Calculated properties

formula & symmetry & system & method & remark & result \\
\hline
Pt4Al5In & #8 & - & HISS & - & N(E) within ~0.4 eV of E_F 0.154 states/eV per atom \\
Mg4RhNi & #97 & neutral interstitial oxygen (O_{i}), 24-atom supercell & HSE06 & - & N(E) within ~0.4 eV of E_F 0.283 states/eV per atom \\
Ti8C4N3O & #166 & neutral missing titanium atom (v_{Ti}) (next to 3 C, 2 N and 1 O), 32-atom supercell & PBEsol & - & N(E) within ~0.4 eV of E_F 0.279 states/eV per atom \\
Ca5Cu2In & #69 & magnesium atom occupying an indium lattice site (Mg_{In}), 1 out of 4 & PBEsol & - & N(E) within ~0.4 eV of E_F 0.707 states/eV per atom \\
RhCu2Al4 & Cmmm & Mn substituting for Cu, 1 in 8 & HSE06 & - & N(E) within ~0.4 eV of E_F 0.208 states/eV per atom \\
FePt2Ni & P4/mmm & In substituting for Ni, 1 in 8 & PBEsol & - & N(E) within ~0.4 eV of E_F 0.954 states/eV per atom; spin polarization near E_F -56.98 %; maximum site-projected spin moment 3.177 μB \\
Pd25Ge9 & #147 & gold atom occupying a palladium lattice site (Au_{Pd}) (next to 3 Ge and 9 Pd), 1 out of 25 & r²SCAN & - & N(E) within ~0.4 eV of E_F 0.402 states/eV per atom \\
Ba2Zn4Ga3Ge & #21 & aluminum atom occupying a gallium lattice site (Al_{Ga}) (5-fold site), 1 out of 9 & r²SCAN & - & N(E) within ~0.4 eV of E_F 0.421 states/eV per atom \\
Hf2Zr2N3 & P-1 & C substituting for N (next to 2 Hf and 4 Zr), 1 in 12 & r2SCAN+D3(BJ)-ATM & - & N(E) within ~0.4 eV of E_F 0.349 states/eV per atom \\
SnSiGe2 & #160 & bismuth atom occupying a tin lattice site (Bi_{Sn}) (site 2 of 2), 1 out of 8 & PBEsol & - & N(E) within ~0.4 eV of E_F 0.175 states/eV per atom \\
In2S & #166 & - & LDA & - & N(E) within ~0.4 eV of E_F 0.346 states/eV per atom \\
FeNi3P2 & C2/c & - & SG4 & - & N(E) within ~0.4 eV of E_F 0.480 states/eV per atom \\
HfTi3Ga2 & #26 & - & MS-B86bl & - & N(E) within ~0.4 eV of E_F 1.095 states/eV per atom \\
Ta2Se & #129 & iridium atom occupying a tantalum lattice site (Ir_{Ta}) (13-fold site), 1 out of 16 & r2SCAN+D3(BJ) & - & N(E) within ~0.4 eV of E_F 0.507 states/eV per atom \\
Sr4Zn3Ga & #25 & neutral missing gallium atom (v_{Ga}), 32-atom supercell & PBEsol & - & N(E) within ~0.4 eV of E_F 0.858 states/eV per atom \\
Ti3In & #225 & neutral titanium on the indium site (Ti_{In}), 32-atom supercell & r²SCAN & doubtful & N(E) within ~0.4 eV of E_F 0.930 states/eV per atom; spin polarization near E_F -17.88 %; net spin magnetization integrated over the cell 20.43 μB; maximum site-projected spin moment 1.648 μB \\
MoAl2Cu3 & #5 & - & HISS & doubtful: a missing or small moment may come from starting with too little spin, or none & N(E) within ~0.4 eV of E_F 0.363 states/eV per atom \\
B2 PdCu & Pm-3m & Nb substituting for Pd, 1 in 16 & PBEsol & doubtful: the average over energy may be far from the value at the Fermi level itself, and can even change the other way & N(E) within ~0.4 eV of E_F 0.545 states/eV per atom \\
Cs4TlBi3 & Pmm2 & - & r²SCAN & - & N(E) within ~0.4 eV of E_F 0.385 states/eV per atom \\
MgRh2Si & #63 & neutral missing silicon atom (v_{Si}), 24-atom supercell & rev-vdW-DF2 & - & N(E) within ~0.4 eV of E_F 0.600 states/eV per atom \\
Ba2AgGa3 & #69 & - & r²SCAN & - & N(E) within ~0.4 eV of E_F 0.641 states/eV per atom \\
YRh3Cu2 & #191 & neutral copper on the rhodium site (Cu_{Rh}), 36-atom supercell & HSEsol & - & N(E) within ~0.4 eV of E_F 0.619 states/eV per atom \\
Bi2O2Te & #139 & yttrium atom occupying a bismuth lattice site (Y_{Bi}), 1 out of 10 & HSE06 & - & N(E) within ~0.4 eV of E_F 0.012 states/eV per atom \\
HfNiZn11 & #2 & - & SG4 & - & N(E) within ~0.4 eV of E_F 0.321 states/eV per atom \\